First-principles data

crystal; symmetry; system; functional; remark; valence band maximum below the vacuum level [eV]
W2Mo3S6Se4; Cm; sheet, 2 layers; HSE06+D3(BJ); -; 5.63
ordered Hf0.5Zr0.5S0.5Se1.5; No. 8; nanosheet, 1 layer thick; rVV10; -; 5.85
Sn2Pb3Se5(010) surface; No. 71; film thickness 9.1 Å; GAM; -; 4.19
AlBP2; Pmn21; (100) surface, 15.5 Å film; DFT-LDA; -; 5.29
Pb4SSe2Te; P4/mmm; (110) surface, 12.3 Å film; DFT (PBEsol); -; 4.33
YLiS2(110) surface; No. 141; film thickness 9.5 Å; HSE06 hybrid DFT; -; 5.36
PbCd2ZnSe4; Cm; (010) surface, 10.6 Å film; r2SCAN meta-GGA; -; 5.31
Cd2PbSe3(010) surface; No. 15; film thickness 18.5 Å; DFT-LDA; -; 4.76
Cd4SnS4Se; R3m; (11-20) surface, 5.8 Å film; HSE06 hybrid DFT; doubtful: the cell's symmetry or starting geometry may have kept it from a lower structure; 4.73
Mg6SSe5(010) surface; No. 12; film thickness 17.2 Å; HSE06 hybrid DFT; -; 5.49
Ba2Se3(010) surface; No. 2; film thickness 9.8 Å; r2SCAN meta-GGA; -; 3.90
CoAuF6; -; nanosheet; r2SCAN meta-GGA; -; 8.72
CrLiBr4; No. 10; nanosheet, 3-layer stack; HSE06 hybrid DFT; -; 7.32
PbTe2(001) surface; No. 205; film thickness 15.3 Å; DFT-LDA; -; 4.52
ilmenite-type ZnSnO3; R-3; (10-11) surface, 8.7 Å film; vdW-DF-C09; -; 6.71
K2TeBr4I2(001) surface; No. 12; film thickness 19.3 Å; HISS; -; 6.61
Ag2Cs3Cl3Br2(100) surface; No. 139; film thickness 7.7 Å; HSE06 hybrid DFT; -; 5.81
Ba3SiO; Pnma; (001) surface, 14.8 Å film; SG4; -; 1.58
Al2Ga2NP3(11-20) surface; No. 156; film thickness 7.3 Å; r2SCAN meta-GGA; -; 5.72
AcLi2BS4(100) surface; No. 121; film thickness 15.8 Å; DFT (PBEsol); -; 5.99
PbCa2Br6(10-11) surface; No. 162; film thickness 9.0 Å; HSE06 hybrid DFT; -; 7.58
TlKCl2(110) surface; No. 225; film thickness 10.6 Å; WC; -; 5.63
potassium tetrachloroaurate(001) surface; No. 14; film thickness 18.1 Å; r2SCAN meta-GGA; -; 6.78
AuSbTe(110) surface; No. 15; film thickness 8.4 Å; vdW-DF2; -; 5.12
ordered CdS0.5Se0.5(100) surface; No. 59; film thickness 7.8 Å; rMS-RPBEl; -; 5.02
HgKSe(001) surface; No. 12; film thickness 7.2 Å; HSE06@PBE; -; 3.71
GaIn2BiS6(010) surface; No. 11; film thickness 3.8 Å; r2SCAN meta-GGA; -; 6.62
ordered Ga0.4Al0.6As0.2Sb0.8(010) surface; No. 8; film thickness 4.3 Å; rMS-RPBEl; -; 5.13
BaIrGeO6; P312; (11-20) surface, 5.1 Å film; HSE06 hybrid DFT; not the ground state; 7.37
PtSn2Se6; No. 12; nanosheet, 1 layer thick; rVV10; -; 5.79
Hg2CdS2Se(010) surface; No. 36; film thickness 3.6 Å; N12-SX; -; 5.76
MgS2(001) surface; No. 205; film thickness 6.1 Å; mTASK; -; 5.91